Simulation summary

Ta<sub>3</sub>In in Pm-3n by RPBE -> H adsorption energy (RPBE) -0.88 eV, OH adsorption energy using the revised PBE functional of Hammer, Hansen and Nørskov -1.67 eV, RPBE adsorption energy of H relative to that of OH 0.79 eV
Zr<sub>4</sub>O in R-3, (11-26)-oriented surface by RPBE -> H adsorption energy (RPBE) -1.151 eV
lanthanum disilicide in P6/mmm, (10-11)-oriented surface by RPBE -> H adsorption energy (RPBE) 0.05 eV
Ti2GeSi in P21/m, (012) surface by RPBE -> H adsorption energy (RPBE) -0.06 eV, S adsorption energy (RPBE) -1.57 eV, RPBE adsorption energy difference E<sub>ads</sub>(H) − E<sub>ads</sub>(S) 1.51 eV
potarite (PdHg) in P4/mmm, (101)-oriented surface by RPBE -> H adsorption energy (RPBE) 0.06 eV
hexagonal Mn<sub>5</sub>Si<sub>3</sub> in P6<sub>3</sub>/mcm, (0001)-oriented surface by RPBE -> H adsorption energy (RPBE) -0.65 eV, S adsorption energy (RPBE) -1.55 eV, RPBE adsorption energy difference E<sub>ads</sub>(H) − E<sub>ads</sub>(S) 0.89 eV
LaNi<sub>2</sub>GeSb in P4/nmm by RPBE (remark: −0.12 eV on another face) -> H adsorption energy (RPBE) -0.44 eV
Hf<sub>2</sub>MoSi<sub>2</sub> in P4/mbm by RPBE -> H adsorption energy (RPBE) -1.04 eV
BaAl2Ge2 in Pnma by RPBE -> H adsorption energy (RPBE) -0.57 eV
Ti<sub>4</sub>TaAl<sub>3</sub> in P4/mmm, (112)-oriented surface by RPBE -> H adsorption energy (RPBE) -1.07 eV, OH adsorption energy using the revised PBE functional of Hammer, Hansen and Nørskov -1.962 eV, RPBE adsorption energy of H relative to that of OH 0.89 eV
Zr3N2 in R-3c by RPBE -> H adsorption energy (RPBE) -0.95 eV, OH adsorption energy using the revised PBE functional of Hammer, Hansen and Nørskov -2.067 eV, RPBE adsorption energy of H relative to that of OH 1.11 eV
Sc2Zr in C2/m, (100) surface by RPBE -> H adsorption energy (RPBE) -0.742 eV
Y<sub>2</sub>Au<sub>2</sub>In in P4/mbm, (201)-oriented surface by RPBE -> H adsorption energy (RPBE) -0.351 eV, CO adsorption energy using the revised PBE functional of Hammer, Hansen and Nørskov -0.90 eV, RPBE adsorption energy of H relative to that of CO 0.55 eV
Hf6N in P-31m, (2-1-11) surface by RPBE -> H adsorption energy (RPBE) -1.065 eV
Ba2NiIr in R3m, (0001) surface by RPBE -> H adsorption energy (RPBE) -0.38 eV, S adsorption energy (RPBE) -2.215 eV, RPBE adsorption energy difference E<sub>ads</sub>(H) − E<sub>ads</sub>(S) 1.84 eV
Hf<sub>2</sub>ZrN<sub>2</sub> in R-3m, (01-15)-oriented surface by RPBE -> H adsorption energy (RPBE) -1.218 eV